According to r²SCAN + T-matrix and Boltzmann transport, F substituting for C in 4H-silicon carbide (4H polytype, hexagonal (h) C site, charge +3, no free-carrier scattering, 1e20 defects/cm³, averaged over directions) (remark: this method missed its lab check on dopants that give free carriers; rough, as a distortion around the defect is nearly unstable) has a lattice thermal conductivity at 300 K with defect scattering from the mass difference only of 416 W/(m K).

At the r²SCAN+rVV10 level, GaN (wurtzite), Gd content 33.3% of cation sites ((0001) film at +2% biaxial strain, one quasi-random Ga32Gd16N48 cell, single domain) (remark: this method missed its lab check) shows an effective piezoelectric coefficient d33,f of a clamped film along the film normal of 9.04 pm/V.

According to binary-encounter-Bethe (BEB) theory on Hartree-Fock orbitals with an ωB97M-V threshold, gaseous CF3CH2CF3 (name: 1,1,1,3,3,3-hexafluoropropane) (remark: not checked against measurements; its ionization threshold is unsure) has a peak position of the electron-impact ionization cross section of 122 eV.

According to rev-vdW-DF2//r²SCAN+rVV10, the reaction NH3(g) + H* → NH2* + H2(g) (exchange with a surface group; the molecule's H atom bonds to the surface group's H atom, and the rest of the molecule stays on the surface) at a surface Ga atom on H-covered GaN(0001) surface (H on three top atoms in four, 1.05 nm² cell) (remark: not checked against measurements) has an activation barrier from the adsorbed state of 1.59 eV, an apparent activation energy (TS relative to the separated reactants) of -0.19 eV and a backward barrier from the adsorbed products of 0.39 eV.

According to r²SCAN+rVV10 with PBEsol's Born charges and ε∞, rutile TiO₂ codoped with 1 Al_Ti and 1 Ta_Ti per 8 f.u. (lowest arrangement found, (110) film clamped to the lattice of SnO2, space group Cm, the ideal rutile cell's axes a ≤ b, single domain at 0 K and fixed strain) (remark: this method missed its lab check; functionals give different space groups; for one orientation of the dopants; the cell is polar, so this may be a frozen ferroelectric's response; undoped rutile TiO2 comes out much too soft) has an out-of-plane dielectric constant between fields of ±1 MV/cm of 75.0, an out-of-plane ΔP at 1 MV/cm of 6.55 μC/cm2 and an energy-storage density W at 1 MV/cm normal to the film of 3.25 J/cm³.

According to r²SCAN+rVV10, Mo_6 on clean TaC(100) (lowest form found, unreacted with the surface) (remark: this method missed its lab check; a larger cell may hold a lower, longer shape) has an energy gain per atom on clustering of isolated adatoms (positive if clustering is favourable) of 1.66 eV, an energy cost of splitting off one atom as an isolated adatom of 2.23 eV, an E_form per atom (vs. bulk metal) of 1.32 eV, an energy released per atom on forming the adsorbed cluster from free gas-phase atoms (positive if exothermic) of 4.66 eV, an energy to split into supported clusters of 4 and 2 atoms of 1.73 eV and an energy to split into supported clusters of 3 and 3 atoms of 3.02 eV.

At the DFT (r2SCAN) level, Si (silicon) in Fd-3m (under a constant hydrostatic pressure of 8 GPa, in shear on (111) along [11-2], other stresses relaxed, stress and strain counted from the hydrostatic state) shows a ΔH_strain at 21% shear strain of 117.8 meV per atom, a ΔH_strain at 24.5% shear strain of 149.8 meV per atom, a ΔH_strain at 28% shear strain of 182.9 meV per atom, a ΔH_strain at 31.5% shear strain of 216.4 meV per atom and a ΔH_strain at 35% shear strain of 249.4 meV per atom.

At the hybrid DFT (HSE06) level, interstitial H in HfSiO4 in I41/amd (remark: a lower state may be missing) shows a maximum stable charge state of 1 e and a lowest stable charge state q of -1 e.